Computed values

PBEsol+D3(BJ) gives cadmium replacing magnesium (site 1 of 4) in Mg9In2Sn in P4/mmm (1/36 substitution) an average DOS within approximately ±0.4 eV of the Fermi level of 0.402 states/eV per atom.
DFT (PBEsol) gives ScRhGe in P-62m an average DOS within approximately ±0.4 eV of the Fermi level of 0.448 states/eV per atom.
HISS predicts that CdCu5As2S6Se2 in P1 (intermediate pair configuration) has an average DOS within approximately ±0.4 eV of the Fermi level of 0.183 states/eV per atom.
DFT (r2SCAN) predicts that a neutral Ag vacancy (site 2 of 5) in Au5Ag7 in Pmm2 (36-atom cell) has an average DOS within approximately ±0.4 eV of the Fermi level of 0.268 states/eV per atom.
DFT (PBEsol) predicts that indium replacing manganese in MnV2O4 in I4_1/amd (1/4 substitution) (remark: not the ground state) has an average DOS within approximately ±0.4 eV of the Fermi level of 0.740 states/eV per atom, a spin polarisation of the electronic states near the Fermi level of 55.61 %, a net spin magnetisation per cell of 29.97 Bohr magnetons and a largest local spin magnetic moment μ_spin of 3.939 Bohr magnetons.
hybrid DFT (HSE06) predicts that a neutral missing sulfur atom (site 2 of 3) in NbW3S3Se5 in Pm (periodic cell with 24 atoms) (remark: doubtful: the k-mesh, or the interpolation on it, may be too coarse) has an average DOS within approximately ±0.4 eV of the Fermi level of 0.204 states/eV per atom.
rev-vdW-DF2 predicts that a neutral missing molybdenum atom (site 1 of 2) in NbW3Mo2C3 in P3m1 (periodic cell with 36 atoms) has an average DOS within approximately ±0.4 eV of the Fermi level of 0.461 states/eV per atom.
r²SCAN+rVV10 gives vanadium replacing aluminum in beta1-Cu3Al (1/8 substitution) an average DOS within approximately ±0.4 eV of the Fermi level of 0.324 states/eV per atom, a spin polarisation of the electronic states near the Fermi level of 15.92 % and a largest local spin magnetic moment μ_spin of 2.232 Bohr magnetons.
HISS gives neutral antisite antimony on the rhodium sublattice (site 2 of 3) in Sr2Rh4Sn3Sb in P-4m2 (periodic cell with 30 atoms) an average DOS within approximately ±0.4 eV of the Fermi level of 0.377 states/eV per atom.
DFT (PBEsol) predicts that Ti4ZnN3 in P6_3/mmc has an average DOS within approximately ±0.4 eV of the Fermi level of 0.468 states/eV per atom.
DFT (r2SCAN) gives a neutral carbon interstitial defect in RuPt4NiGe4 in Amm2 (periodic cell with 30 atoms) an average DOS within approximately ±0.4 eV of the Fermi level of 0.439 states/eV per atom.
MS-PBEl gives a neutral Si-on-Li antisite in Li2IrSi3 in P63/mmc (36-atom cell) an average DOS within approximately ±0.4 eV of the Fermi level of 0.190 states/eV per atom.
DFT (PBEsol) predicts that Pb substituting for In (next to 4 In and 3 Ni) in Pd3Ni3In14 in R3m (1 in 28) (remark: doubtful: the k-mesh, or the interpolation on it, may be too coarse) has an average DOS within approximately ±0.4 eV of the Fermi level of 0.245 states/eV per atom.
hybrid DFT (HSE06) gives zinc replacing silver in SrAgCuSi2 in I-4m2 (1/5 substitution) an average DOS within approximately ±0.4 eV of the Fermi level of 0.253 states/eV per atom.
MS-B86bl gives a neutral O interstitial in Y8As4PSe3 in R-3m (32-atom cell) an average DOS within approximately ±0.4 eV of the Fermi level of 0.224 states/eV per atom.
r²SCAN+SOC predicts that a neutral Hf-on-Zr antisite (site 3 of 3) in HfZr3NbN5 in I4mm (50-atom cell) (remark: doubtful: the cells may differ in a second way, such as a distortion that only some of them made, so their differences needn't come from the stated change) has an average DOS within approximately ±0.4 eV of the Fermi level of 0.289 states/eV per atom.
DFT (r2SCAN) gives neutral antisite copper on the nickel sublattice in NiCu2Al in Cm (periodic cell with 36 atoms) an average DOS within approximately ±0.4 eV of the Fermi level of 0.438 states/eV per atom.
HSEsol predicts that sodium replacing indium (6-fold site) in In3Se4 in R-3m (1/12 substitution) has an average DOS within approximately ±0.4 eV of the Fermi level of 0.089 states/eV per atom.
DFT (r2SCAN) predicts that La2MnAu3Ge4 in P-4m2 has an average DOS within approximately ±0.4 eV of the Fermi level of 0.321 states/eV per atom, a spin polarisation of the electronic states near the Fermi level of 2.42 % and a largest local spin magnetic moment μ_spin of 4.090 Bohr magnetons.
AM05 gives nitrogen replacing carbon (site 2 of 6) in Hf3Ta2NbC6 in Pmm2 (16.7% N doping) an average DOS within approximately ±0.4 eV of the Fermi level of 0.291 states/eV per atom.
DFT (PBEsol) predicts that a neutral missing platinum atom (4-fold site) in Ca2Pt3NiGe4 in P-4m2 (periodic cell with 30 atoms) has an average DOS within approximately ±0.4 eV of the Fermi level of 0.495 states/eV per atom.
DFT-LDA gives Fe3Pt6MnNi2 in C2/m (remark: not the ground state) an average DOS within approximately ±0.4 eV of the Fermi level of 1.056 states/eV per atom, a spin polarisation of the electronic states near the Fermi level of -42.01 % and a largest local spin magnetic moment μ_spin of 3.503 Bohr magnetons.
DFT (r2SCAN) predicts that Sn4P5N3 in R3 has an average DOS within approximately ±0.4 eV of the Fermi level of 0.184 states/eV per atom.
DFT (r2SCAN) predicts that the neutral lanthanum self-interstitial in SrLaCoH6 in F-43m (periodic cell with 36 atoms) has an average DOS within approximately ±0.4 eV of the Fermi level of 0.110 states/eV per atom, a spin polarisation of the electronic states near the Fermi level of 36.71 % and a largest local spin magnetic moment μ_spin of 1.518 Bohr magnetons.
PBEsol+D3(BJ) gives a neutral Se interstitial in Ca2LaSe3 in P-3m1 (24-atom cell) an average DOS within approximately ±0.4 eV of the Fermi level of 0.193 states/eV per atom.
DFT (r2SCAN) predicts that FePt3Cu2 in Cmmm has an average DOS within approximately ±0.4 eV of the Fermi level of 0.475 states/eV per atom, a spin polarisation of the electronic states near the Fermi level of -28.11 %, a Hill shear modulus of 74.47 GPa, an aggregate Young's modulus Y (VRH) of 200.3 GPa, a largest local spin magnetic moment μ_spin of 3.501 Bohr magnetons and a polycrystalline Poisson's ratio ν (Hill average) of 0.345.
r²SCAN+SOC gives lead replacing indium in Au2Zn2In in I4/mmm (1/5 substitution) an average DOS within approximately ±0.4 eV of the Fermi level of 0.300 states/eV per atom.
hybrid DFT (HSE06) gives gallium replacing carbon (site 2 of 2) in Si7C in Cm (1/4 substitution) an average DOS within approximately ±0.4 eV of the Fermi level of 0.117 states/eV per atom.
DFT (PBEsol) gives TiPd5Sb in P4/mmm an average DOS within approximately ±0.4 eV of the Fermi level of 0.657 states/eV per atom.
HLE17 gives a neutral missing chromium atom (next to 8 Cr) in V3Cr5 in Im-3m (periodic cell with 32 atoms) an average DOS within approximately ±0.4 eV of the Fermi level of 1.006 states/eV per atom.
r²SCAN+D4+SOC gives La3P2S in P-3m1 (remark: doubtful) an average DOS within approximately ±0.4 eV of the Fermi level of 0.328 states/eV per atom.
hybrid DFT (HSE06) predicts that the neutral zirconium self-interstitial in HfZr3Ti4N4 in Pm (periodic cell with 24 atoms) (remark: doubtful: the average over energy may be far from the value at the Fermi level itself, and can even change the other way) has an average DOS within approximately ±0.4 eV of the Fermi level of 0.339 states/eV per atom.